Calculations on Ti2Pt3 (Cmcm) with DFT (PBEsol) yield a compression modulus of 212 GPa.
Calculations on Ag2CoNb4 (Cmmm, no. 65) with DFT (PBEsol) yield a compression modulus of 191 GPa.
With DFT (r2SCAN), we obtain for K2TeI2Br2 (Fmmm) a compression modulus of 11 GPa.
Calculations on CuCaBaN (Cmcm, no. 63) with DFT (PBEsol) yield a compression modulus of 44 GPa.
Calculations on MoW2Nb3 (P4mm, no. 99) with DFT (PBEsol) yield a compression modulus of 241 GPa.
With DFT (PBEsol), we obtain for Al2BiLaO6 (Imm2, no. 44) a compression modulus of 183 GPa.
With PET-OMat-S (machine-learned potential), we obtain for In2ZnSeS3 (Cm, no. 8) a compression modulus of 38 GPa.
With DFT (PBEsol), we obtain for ordered Ga0.6Al0.4P0.6Sb0.4 (Imm2, no. 44) a compression modulus of 70 GPa.
Calculations on ordered Mo0.375W0.625N (C2/m, no. 12) with PET-OMat-S (machine-learned potential) yield a compression modulus of 378 GPa.
Calculations on La3Cs3Te5S (Cm, no. 8) with PET-OMAD-S (machine-learned potential) yield a compression modulus of 23 GPa.
Calculations on Al5Cu2RuAgNi (Cm, no. 8) with PET-OMat-S (machine-learned potential) yield a compression modulus of 119 GPa.
With MACE-MPA-0 (machine-learned potential), we obtain for SrRuGe3 (I4mm) a compression modulus of 77 GPa.
Calculations on ordered CaAs1.75P0.25 (Cm, no. 8) with DFT (PBEsol) yield a compression modulus of 51 GPa.
Calculations on Ca6Si2SO (C2/m) with MACE-MPA-0+D3(BJ) (machine-learned potential) yield a compression modulus of 52 GPa.
Calculations on SnInCdSr4Si (Cm, no. 8) with PET-OMAD-S (machine-learned potential) yield a compression modulus of 31 GPa.
With MACE-MPA-0 (machine-learned potential), we obtain for Fe5GaAl4 (P4/mmm) a compression modulus of 132 GPa.